MnPd<sub>7</sub> in No. 65 / r²SCAN / DOS within ~0.2 eV of E<sub>F</sub>: 0.938 states/eV per atom / spin polarization around the Fermi energy: -40.89 % / maximum local spin moment: 4.130 μB
Mg<sub>3</sub>Pt<sub>3</sub>Zn<sub>2</sub> in No. 71, +1.5% biaxial strain in the (001) plane, other dimensions held / GGA-PBEsol / DOS within ~0.2 eV of E<sub>F</sub>: 0.263 states/eV per atom / strain energy: 5.463 meV/atom / mean in-plane stress σ<sub>∥</sub> (positive = tensile): 3.837 GPa
TiCu<sub>2</sub> in No. 63, +1.5% uniaxial strain along [001], other dimensions held / GGA-PBEsol / DOS within ~0.2 eV of E<sub>F</sub>: 0.571 states/eV per atom / strain energy: 2.370 meV/atom / uniaxial stress (+ tensile, − compressive): 3.688 GPa
strontium (Sr) in No. 229, -0.75% biaxial strain in the (111) plane / GGA-PBEsol / DOS within ~0.2 eV of E<sub>F</sub>: 1.110 states/eV per atom / mean magnitude of the group velocity on the Fermi surface: 2.907 10⁵ m/s / strain energy: 1.217 meV/atom / mean in-plane stress σ<sub>∥</sub> (positive = tensile): -0.269 GPa
BaMg<sub>2</sub>Ni<sub>3</sub> in No. 123 / GGA-PBEsol / DOS within ~0.2 eV of E<sub>F</sub>: 0.778 states/eV per atom
PoSe3 in Im-3m, +0.75% biaxial strain in the (001) plane / MS0 / DOS within ~0.2 eV of E<sub>F</sub>: 0.563 states/eV per atom / mean magnitude of the group velocity on the Fermi surface: 12.82 10⁵ m/s / strain energy: 0.646 meV/atom / mean in-plane stress σ<sub>∥</sub> (positive = tensile): 0.897 GPa
ZrPd<sub>2</sub>Sb in No. 194, on the lattice of ZrNi2Sb / HSE / DOS within ~0.2 eV of E<sub>F</sub>: 0.399 states/eV per atom
InAlAsSb in No. 59 / HSEsol / DOS within ~0.2 eV of E<sub>F</sub>: 0.305 states/eV per atom
MgCu<sub>2</sub>O<sub>3</sub> in No. 65 / HISS / DOS within ~0.2 eV of E<sub>F</sub>: 0.278 states/eV per atom
PdNi<sub>2</sub>Si<sub>6</sub> in No. 139 / MS2 / DOS within ~0.2 eV of E<sub>F</sub>: 0.319 states/eV per atom
NiCuPTe2 in Cmc21 / mBEEF / DOS within ~0.2 eV of E<sub>F</sub>: 0.432 states/eV per atom
MoSn<sub>2</sub>S<sub>4</sub>Se<sub>2</sub> in No. 164 / SCAN / DOS within ~0.2 eV of E<sub>F</sub>: 0.256 states/eV per atom